DFT results

Task: estimate the OFR2 result for the (100) surface of MgRh2Ni [I-4m2] (7.5 Å film).
Answer: work function φ 4.39 eV

Task: estimate the optB88-vdW result for a (0001)-oriented rhombohedral W₅Nb₂ surface [R-3m, No. 166] (d_slab = 19.3 Å).
Answer: work function φ 4.44 eV

Q: What does BEEF-vdW give for the (110) surface of YSc2Pd3 [P4/mmm] (9.4 Å film)?
A: The work function φ is 3.52 eV.

Q: What does DFT-r2SCAN give for a (100)-oriented film of Rh₅Ta₄ (≈8-Å-thick layer, film plane {110} in the underlying cubic frame, outermost Rh exchanged for Co) (remark: doubtful: this method may have relaxed the cell to another structure than the given one)?
A: The work function φ is 4.14 eV.

Task: estimate the DFT-HSE06 result for a sheet of RuTlOCl4.
Answer: work function φ 6.92 eV

Task: estimate the DFT (LDA) result for a (110)-oriented orthorhombic IrTaSi surface [Pnma, No. 62] (d_slab = 8.1 Å).
Answer: work function φ 4.43 eV

Q: What does DFT-PBEsol give for a sheet of FeNb2S6 [C2/m] (1 layer)?
A: The work function φ is 5.65 eV.

Q: What does SOGGA give for a (001)-oriented monoclinic Au₄Ca₃Ge₂ surface [C2/m, No. 12] (d_slab = 15.9 Å)?
A: The work function φ is 3.62 eV.

Task: estimate the rev-vdW-DF2 result for the (100) surface of YPd2Sn2 [P4/nmm] (8.8 Å film).
Answer: work function φ 4.47 eV

Task: estimate the DFT-PBEsol result for a (100)-oriented orthorhombic Cu₂SiTe₃ surface [Imm2, No. 44] (d_slab = 6.3 Å).
Answer: work function φ 5.07 eV

Task: estimate the DFT-PBEsol result for a (100)-oriented film of FeRuTi₆ (film thickness ca. 11 Å, Miller indices {110} in the underlying tetragonal lattice, Ni substitution at the outermost Fe positions).
Answer: work function φ 4.19 eV

Q: What does MS0 give for a (100)-oriented tetragonal Nb₂ZrN surface [P4/nmm, No. 129] (d_slab = 9.8 Å)?
A: The work function φ is 3.34 eV.

Task: estimate the DFT-HSE06 result for the (111) surface of ScRh3 [Pm-3m] (6.7 Å film).
Answer: work function φ 4.24 eV

Task: estimate the DFT-HSE06 result for a (001)-oriented orthorhombic Ga₆ZnMg₅ surface [Immm, No. 71] (d_slab = 12.7 Å) (remark: doubtful).
Answer: work function φ 3.86 eV

Q: What does DFT-PBEsol give for an isolated sheet of TaSe₂?
A: The work function φ is 5.42 eV.

Q: What does r2SCAN+rVV10 give for the (11-20) surface of Ba6NiCu [P-31c] (7.6 Å film)?
A: The work function φ is 2.34 eV.

Q: What does DFT-r2SCAN give for the (10-11) surface of AlB2 [P6/mmm] (18.3 Å film) (remark: doubtful)?
A: The work function φ is 4.32 eV.

Q: What does DFT-r2SCAN give for a (11-20)-oriented rhombohedral NiPt₃ surface [R-3m, No. 166] (d_slab = 6.8 Å)?
A: The work function φ is 4.85 eV.

Task: estimate the DFT-r2SCAN result for a (11-20)-oriented hexagonal GaNiV surface [P-6m2, No. 187] (d_slab = 4.1 Å).
Answer: work function φ 4.74 eV

Task: estimate the DFT (LDA) result for a (010)-oriented monoclinic Pb₃S₂Se surface [C2/c, No. 15] (d_slab = 6.3 Å).
Answer: work function φ 4.39 eV

Task: estimate the DFT-PBEsol result for the (11-20) surface of HfPd4Al3 [R-3m] (8.8 Å film).
Answer: work function φ 4.50 eV

Task: estimate the DFT-HSE06 result for a (100)-oriented tetragonal In₂Ti₅Sb surface [I4/mmm, No. 139] (d_slab = 8.3 Å).
Answer: work function φ 4.17 eV

Q: What does DFT-PBEsol give for a (0001)-oriented hexagonal Al₃Ti₄ surface [P6₃/m, No. 176] (d_slab = 9.0 Å)?
A: The work function φ is 4.40 eV.

Q: What does r2SCAN+D3(BJ)-ATM give for a (100)-oriented tetragonal RhBaGe₃ surface [I4mm, No. 107] (d_slab = 9.0 Å)?
A: The work function φ is 3.49 eV.